Calculated properties

An O atom (of a hydroxyl; neighbours Zn at 2.08 Å (which has 4 O), Zn at 2.08 Å (5 O), In at 2.18 Å (5 O); H at 0.988 Å; 0.99 Å from the defect) at interstitial H (charge +1; as a hydroxyl; nearest metals Zn at 2.5 Å, Zn at 2.6 Å, Ga at 2.7 Å, In at 2.7 Å and In at 2.9 Å) in amorphous indium gallium zinc oxide with an atomic ratio of In:Ga:Zn = 2:2:1 (broadening = 1 eV, energy calibrated to expt. ZnO peak) was studied in r2SCAN with a full core hole (remark: such values missed their lab check; a learned potential made the glass), where its O K-edge absorption onset at a cross section of 0.25 Mb equals 533.39 eV, its center of mass of the O K-edge XAS spectrum between 528 and 548 eV equals 539.38 eV, its photon energy of the 1st of 3 absorption maxima at the oxygen K edge equals 536.8 eV, its photon energy of O K-edge absorption peak 2 of 3 equals 538.7 eV and its energy of the 3rd of 3 peaks in the O K-edge XAS spectrum equals 541.5 eV.
Within PBEsol on HSE06 geometries, Lu on Hf's site next to interstitial Cu in monoclinic HfO2 in P21/c (charge -1, spin 1/2, about C1 symmetry, nucleus: Hf with 7 O at 2.03 to 2.28 Å, 4.31 Å from the atom with the most spin) (remark: hardly checked against measurements for such a metal; this charge is never the stable one; the orbital term is left out, and may be large; the isotropic part lacks core polarization) is found to have an isotropic component of the ¹⁷⁷Hf hyperfine tensor of 46.9 MHz and a ¹⁷⁷Hf anisotropic hyperfine parameter b (A∥ = a + 2b) of 1.36 MHz.
Within RPBE on r2SCAN+rVV10 geometries, a short-circuited Nb(001)/Hf0.5Zr0.5O2(001)/Nb(001) capacitor with the film in the ferroelectric Pca2_1 phase (single-domain cation-ordered film of 8 cation layers, sharp interfaces, bcc Nb electrodes strained to the film lattice, P relative to cubic fluorite) (remark: the same calculation in r2SCAN+rVV10 missed its lab check; includes any change in the interface's bonding) is found to have an n-type SBH difference between polarization states (away from minus toward the electrode) of 0.28 eV.
The vacancy-phosphorus pair (VC–PSi) in 3C-SiC in F-43m, #216 (3C polytype, charge 0, spin 1/2, about Cs symmetry, nucleus: Si with 3 C at 1.88 to 1.98 Å, 3.03 Å from the atom with the most spin, mean of 2 alike) was studied in PBEsol on HSE06 geometries (remark: another electronic state than HSE06's), where its net spin within the atom's Voronoi cell equals 0.029 electrons.
(Sc, V) co-doped rutile TiO2 with 1 Sc and 1 V on Ti sites in 16 formula units (lowest-energy configuration in the search, zero-stress geometry, symmetry Cm, a ≤ b along the parent rutile axes) was studied in DFT (PBEsol) (remark: not checked against measurements; the cell is polar, so this may be a frozen ferroelectric's response; undoped rutile TiO2 comes out much too soft; includes local shifts around the defects), where its formal-charge ionic polarization equals 7.1 μC/cm2.
Within hybrid DFT (HSE06), manganese at an interstitial site (Mn_i) in cubic BAs (remark: a lower state may be missing; this method missed its lab check on levels) is found to have a zero-phonon energy for hole capture at a centre of charge 0 of 1.03 eV, a reorganization energy for hole capture by the q = 0 defect of 0.08 eV, a peak emission energy E_em for hole capture at charge 0 (if radiative) of 0.95 eV and a 300 K emission peak width (FWHM) for capture of a VBM hole by the 0 charge state of 0.15 eV.
Within transition-state theory on r2SCAN+rVV10, the etch step (*Si)2(*SiH)SiH + H2O(g) + H2O(g) → (*Si)2SiH(OH) + *SiH2 + H2O(g) (H2O breaking the Si-Si dimer bond, with a second H2O as the proton's relay) on Si(100)-(2×1):H with one H on each dimer atom (surface unit cell of 1.18 nm²) (remark: this method missed its lab check on barriers) is found to have a log10 of the first-order rate constant in s⁻¹ for reaction of the adsorbed reactant at 25 °C of -9.2, a log10 of the first-order rate constant in s⁻¹ for reaction of the adsorbed reactant at 250 °C of -0.8 and a log10 of the first-order rate constant in s⁻¹ for reaction of the adsorbed reactant at 600 °C of 3.6.
Within HSE06 + transition-state theory with r2SCAN prefactors, hydrogen interstitial defect in amorphous In-Ga-Zn oxide of metal composition In:Ga:Zn = 1:2:1 (structure 3, 171 atoms per cell) (remark: a learned potential made the glass; the activation energy is too high, to judge by measurements) is found to have a log10 of the defect diffusivity in cm²/s, charge +1, 100 °C of -17.6, a log10 of the defect diffusivity in cm²/s, charge +1, 200 °C of -14.1 and a log10 of the defect diffusivity in cm²/s, charge +1, 300 °C of -11.8.
O interstitial near the amorphous ZrO2/amorphous SiO2 interface (0.4 Å inward from interface 1 in amorphous ZrO2, bonded to 1 O + 1 Zr at q = +2 and to 1 Si + 1 Zr at q = -2) was studied in hybrid DFT (HSE06) (remark: one site in one model), where its net magnetic moment (spin only) in charge state +2 equals 0.00 μ_B, its length of the shortest bond formed by the O atom, with O, in the +2 charge state equals 1.378 Å and its IAO charge of the O atom, charge state +2 equals -0.41 e.
An O atom (bonded to 1 Ga and 3 Zn at 1.86 to 2.11 Å) in a-Ga-Zn-O (cation ratio Ga:Zn = 1:1) (sample 6, generated by quenching, no defect introduced) was studied in r2SCAN with semicore states (remark: such values missed their lab check; a learned potential made the glass), where its C_Q(¹⁷O) equals -2.89 MHz.
Within RPBE on r2SCAN geometries, interstitial Ge in Mo3Si in Pm-3n (remark: not checked against measurements) is found to have an E_sol(Ge) vs. bulk Ge of 6.07 eV.
Within r2SCAN+rVV10, fluorinated anatase TiO2(101), with 5.2 terminal F and 5.2 bridging F per nm², after adsorbing 6.9 HF per nm² (surface unit cell of 1.16 nm²) (remark: a rebuilt layer, which a real surface needn't reach; from a provisional projection) is found to have a mean F-Ti ICOHP for added F bonded to 1 Ti of -5.85 eV and an ICOBI bond index of the F–Ti bonds, averaged over added F with Ti coordination number 1 of 0.87.
a shorted capacitor of polar (Pca21) HfO2 (001) between Ni-ended NiSi2(001) electrodes (8 cation planes thick, fluorite-type NiSi2 strained to fit the film, abrupt single-domain model, polarization counted from cubic fluorite) was studied in LDA on r2SCAN+rVV10 geometries (remark: the same calculation in HSE06 missed its lab check; the electrode is strained by up to 6.7%), where its hole barrier height for polarization directed toward the interface equals 1.54 eV.
Within rev-vdW-DF2, Sb in place of one Ti atom 1.3 Å below the Si-terminated C49-TiSi2(021) surface (axes a < c < b, Sb relaxes off the site) (remark: this method missed its lab check on pure metals; the real surface would probably be partly covered by its own adatoms; reference state: metastable, as a structure with a displaced host atom lies over 1 eV lower) is found to have a segregation energy E_seg with respect to the same type of site at a depth of 4.5 Å (negative if this site is favoured) of -3.26 eV.
Within harmonic transition-state theory on RPBE//rev-vdW-DF2, SiBrCl* scission to SiBr* + Cl* on Si-terminated ZrSi2 (021) (axis convention c < a < b) (remark: the saddle is mainly another motion than the bond's breaking) is found to have a decadic logarithm of the forward rate coefficient in s⁻¹ at 200 °C of 9.2, a decadic logarithm of the forward rate coefficient in s⁻¹ at 300 °C of 9.8, a decadic logarithm of the forward rate coefficient in s⁻¹ at 400 °C of 10.1 and a log10 of the reverse rate coefficient in s⁻¹ per surface site at 300 °C, for unit coverages of the reacting species of 2.9.
A sodium substitutional on aluminum (NaAl) in ScAl7N8 in Cm, #8 (chemically ordered alloy, 2a site, 4 N neighbors, mean bond length 1.91 Å) was studied in hybrid DFT (HSE06) (remark: a charge may not be stable; the host's gap may be too narrow), where its E(0/+) - E_VBM equals 0.77 eV and its E_CBM - E(0/+) equals 4.57 eV.
An O atom (bonded to 3 Ga; 3.71 Å from the defect) at interstitial H (charge -1; as a hydroxyl; nearest metals Ga at 2.5 Å, In at 2.7 Å, Ga at 2.8 Å, Ga at 3.0 Å and In at 3.1 Å) in a-In-Ga-O (cation ratio In:Ga = 1:2) was studied in LAK on r2SCAN geometries (remark: such values missed their lab check; a learned potential made the glass; metals trap two of the electrons, and in HSE06 such forms are almost never as stable as charge +1), where its C_Q(¹⁷O) equals 5.37 MHz.
Within LAK on r2SCAN geometries, a Ga atom (bonded to 4 O; 2.69 Å from the defect) at interstitial H (charge -1; as a hydroxyl; nearest metals Ga at 2.4 Å, Ga at 2.7 Å, In at 2.8 Å, In at 3.0 Å and Ga at 3.1 Å) in amorphous indium gallium zinc oxide with an atomic ratio of In:Ga:Zn = 1:4:1 (remark: such values missed their lab check; a learned potential made the glass; metals trap two of the electrons, and in HSE06 such forms are almost never as stable as charge +1) is found to have a C_Q (e²qQ/h) of ⁷¹Ga of -17.7 MHz.
Within DFT (r2SCAN), InGaZnO4 (R3m) with [W_Zn] = 7.7×10²⁰ cm⁻³ (6.25% of all Zn sites) (layered crystal, Ga and Zn never sharing a layer, neutral dopant supercell, cell not relaxed after doping (undoped r2SCAN lattice), 3m site, no spin-orbit) (remark: not checked against measurements) is found to have a cell volume times rms matrix element of the dopant potential between conduction states separated by 0.60 Å⁻¹ and lying 1.09 eV from the band edge of 19 eV Å³.
the dissociation of adsorbed SiH3CH3 into adsorbed SiH2CH3 and H on the Br-covered, Si-terminated NbSi2(10-12) surface (6.5 Br nm⁻²) (1.53 nm² surface supercell) was studied in rev-vdW-DF2 (remark: this method missed its lab check on clean surfaces' barriers; the surface itself rearranges; an adsorbed state may be short-lived), where its activation energy (E_a) relative to the adsorbed reactant state equals 0.65 eV.
gaseous RuO2Cl2 (name: dichlorodioxoruthenium) was studied in binary-encounter-Bethe (BEB) theory on Hartree-Fock orbitals with an ωB97M-V threshold (remark: not checked against measurements; its ionization threshold is unsure), where its total electron impact ionisation cross-section at 12 eV equals 0.122 Å², its total electron impact ionisation cross-section at 15 eV equals 0.887 Å² and its total electron impact ionisation cross-section at 20 eV equals 3.24 Å².
Within r2SCAN ΔSCF on r2SCAN+rVV10 geometries, a Zn atom (bonded to 2 C, and to O and 2 Zn of the surface) of intact adsorbed ZnEt2 on hydroxylated (0001) slab of wurtzite ZnO (bridging OH: 5.6 nm⁻²) (adsorbed at a surface density of 0.92 × 10¹⁴ per cm²) (remark: its lab check passed, but had no case like this; the slab has an unscreened polarization field; at best metastable, as a reacted form is lower; a bond of the surface opens) is found to have a final-state relaxation term in BE(Zn 2p3/2) − BE(substrate Zn 2p3/2) of -0.48 eV.
gaseous Ir(SiH3) (name: (silyl)iridium) was studied in binary-encounter-Bethe (BEB) theory on Hartree-Fock orbitals with an ωB97M-V threshold (remark: not checked against measurements), where its total electron impact ionisation cross-section at 10 eV equals 0.394 Å², its total electron impact ionisation cross-section at 12 eV equals 1.28 Å² and its total electron impact ionisation cross-section at 15 eV equals 3.29 Å².
Within r2SCAN+rVV10, the reaction Mg-O + NH3 → Mg-NH2 + H-O of one molecule with one Mg-O bond in CaMgSi2O6 in the amorphous state (at one 2.19 Å bond picked as typical, with the attacked Mg bonded to 6 O, and the leaving O to 1 Si, 2 Mg and 1 Ca at angles of 93°, 113° and 138° to the bond) (remark: barely checked against measurements; a learned potential made the glass; other bonds change too; probably about 0.2 eV too low, to judge by coupled cluster on molecules; the search is unsure in glasses with a metal; includes the molecule's move from another atom, where it may react more easily) is found to have a barrier height from the molecule's lowest-energy configuration adjacent to the bond of 1.92 eV.
initially clean Pd(111) after adsorption of 3.8 Cl atoms per nm² (surface unit cell of 0.79 nm²) was studied in r2SCAN+rVV10 (remark: its electronic state is in doubt; r2SCAN+rVV10's magnetism here may be an artefact), where its ⟨Q_Bader⟩ for added Cl bound to 3 Pd at an fcc site equals -0.40 e and its average bond distance r(Cl–Pd) at the fcc adsorption site (added Cl coordinated by 3 Pd) equals 2.444 Å.
N2O* → N2* + O* on acac-precovered Ru(0001) (2.5 acac/nm²) (1.59 nm² cell, acac: acetylacetonate) was studied in rev-vdW-DF2 (remark: this method missed its lab check on clean surfaces' barriers), where its activation energy (E_a) relative to the adsorbed reactant state equals 0.12 eV, its reverse activation energy relative to the separately adsorbed products equals 2.76 eV and its apparent activation energy relative to the gas-phase reactant equals -1.24 eV.
Within hybrid DFT (HSE06), an O vacancy near the interface of nitrided SiO2 on 4H-SiC(11-20) (2-coordinated site (all Si) in amorphous SiO2, 4.6 Å away from interface 1) (remark: one site in one model) is found to have a net magnetic moment (spin only) in charge state 0 of 0.00 μ_B and a minimum Si–Si distance across the vacancy (q = 0) of 2.41 Å.
Si-doped polar orthorhombic (Pca2_1) Hf0.5Zr0.5O2 with Si on 6.25% of the cation sites and uncompensated vacancies on 1.56% of the O sites (stress-free cell, one SQS of composition Hf15Zr15Si2O63, uniform +P to -P reversal, polar ↔ spacer layers) was studied in r2SCAN+rVV10 (remark: this method missed its lab check; real films switch at far lower fields), where its intrinsic coercive field from max. dE/dP along the path, forward switching equals 32.8 MV/cm and its E_c,int from the path's maximum slope, backward direction equals 14.1 MV/cm.
Within PBEsol ΔSCF on r2SCAN geometries, an O atom (bonded to 2 Hf at 1.97 to 2.12 Å and 1 La at 2.25 Å; bonded to the added La; 4.4 Å into the monoclinic HfO2(010) from the electrode's outer plane) at La on Hf's site (2.8 Å into the monoclinic HfO2(010) from the electrode's outer plane) in a stack of TiN(001)/m-HfO2(010)/TiN(001) stack with 3.7 extra O atoms per nm² (remark: atoms' shifts narrowly missed their lab check; one small model of the interface) is found to have a XPS binding-energy shift of O 1s from the same atom's defect-free value of -0.46 eV, an initial-state term of ΔE_B(O 1s) relative to the same atom in the defect-free model of -0.39 eV and a final-state contribution to the O 1s core-level shift relative to the same atom without the defect of -0.07 eV.
Within LAK on r2SCAN geometries, an O atom (bonded to 2 In and 1 Zn at 1.89 to 2.09 Å) in a-In-Zn-O (cation ratio In:Zn = 5:1) (sample 5, generated by quenching, no defect introduced) (remark: such values missed their lab check; a learned potential made the glass) is found to have a C_Q(¹⁷O) of 4.87 MHz.
Within r2SCAN+rVV10, a free-standing (001) slab of tetragonal (P42/nmc) ZrO2 with 4 cation layers (hkl in the 3.6 × 3.6 × 5.2 Å cell setting, 2 H2O/26 Å² adsorbed on each face) (remark: not checked against measurements; it may have no barrier to the lower form; sensitive to the arrangement of H; only metastable) is found to have a change in ionization potential relative to the bare film (from the bulk VBM, averaged over both surfaces) of -2.62 eV.
Within r2SCAN on r2SCAN+rVV10 geometries, the reaction W-O + H2 → W-H + H-O of one molecule with one W-O bond in amorphous WO3 (at one 2.02 Å bond picked as typical, with the attacked W bonded to 5 O, and the leaving O to 2 W at an angle of 170° to the bond) (remark: barely checked against measurements; a learned potential made the glass; its cells are open ones, with large voids; probably about 0.2 eV too low, to judge by coupled cluster on molecules; the search is unsure in glasses with a metal; reducing the cations instead may be far more favourable; the attacked bond doesn't fully break) is found to have a transition-state energy relative to the gas-phase molecule and pristine glass of 1.85 eV and a barrier height from the molecule's lowest-energy configuration adjacent to the bond of 1.90 eV.